Calculated properties

Within r2SCAN, Sr2Pt5Ge3 (strontium platinum germanide) (Ibam) is found to have an average partial charge on strontium by Bader partitioning of 1.46 e, an average partial charge on platinum by Bader partitioning of -0.86 e and an average partial charge on germanium by Bader partitioning of 0.46 e.
V3As2 (vanadium arsenide) (P4/m) was studied in r2SCAN, where its average partial charge on vanadium by Bader partitioning equals 0.92 e and its average partial charge on arsenic by Bader partitioning equals -1.37 e.
ThRe4Si2 (thorium rhenium silicide) (Pnnm) was studied in r2SCAN, where its average partial charge on thorium by Bader partitioning equals 1.85 e, its average partial charge on rhenium by Bader partitioning equals -0.34 e and its average partial charge on silicon by Bader partitioning equals -0.24 e.
Within r2SCAN, CuNiAsS2 (Cmc21) is found to have an average partial charge on copper by Bader partitioning of 0.59 e, an average partial charge on nickel by Bader partitioning of 0.42 e, an average partial charge on arsenic by Bader partitioning of 0.29 e and an average partial charge on sulfur by Bader partitioning of -0.65 e.
K3Pm2TbS6 (potassium promethium terbium sulfide) (C2/m) was studied in r²SCAN+rVV10, where its average partial charge on potassium by Bader partitioning equals 0.80 e, its average partial charge on promethium by Bader partitioning equals 1.95 e, its average partial charge on terbium by Bader partitioning equals 1.96 e and its average partial charge on sulfur by Bader partitioning equals -1.38 e.
Tl4VCl7 (thallium vanadium chloride) (C2/m) was studied in r²SCAN+U+rVV10, where its average partial charge on thallium by Bader partitioning equals 0.74 e, its average partial charge on vanadium by Bader partitioning equals 1.78 e and its average partial charge on chlorine by Bader partitioning equals -0.68 e.
Within r2SCAN, germania (I-42d) is found to have an average partial charge on germanium by Bader partitioning of 2.54 e and an average partial charge on oxygen by Bader partitioning of -1.27 e.
Within r2SCAN, CaAg2Au8 (C2/m) is found to have an average partial charge on calcium by Bader partitioning of 1.41 e, an average partial charge on silver by Bader partitioning of 0.26 e and an average partial charge on gold by Bader partitioning of -0.24 e.
Cs2GeSe2S (C2/m) was studied in r²SCAN+rVV10, where its average partial charge on cesium by Bader partitioning equals 0.81 e, its average partial charge on germanium by Bader partitioning equals 1.19 e, its average partial charge on selenium by Bader partitioning equals -0.93 e and its average partial charge on sulfur by Bader partitioning equals -0.94 e.
Ba2ZnO3 (barium zinc oxide) (C2/c) was studied in r2SCAN, where its average partial charge on barium by Bader partitioning equals 1.51 e, its average partial charge on zinc by Bader partitioning equals 1.17 e and its average partial charge on oxygen by Bader partitioning equals -1.40 e.
Nb2AlSb3 (P-4m2) was studied in r2SCAN, where its average partial charge on niobium by Bader partitioning equals 0.73 e, its average partial charge on aluminum by Bader partitioning equals 1.04 e and its average partial charge on antimony by Bader partitioning equals -0.83 e.
BaRh2O4 (barium rhodium oxide) (Pmmn) was studied in r2SCAN, where its average partial charge on barium by Bader partitioning equals 1.58 e, its average partial charge on rhodium by Bader partitioning equals 1.30 e and its average partial charge on oxygen by Bader partitioning equals -1.05 e.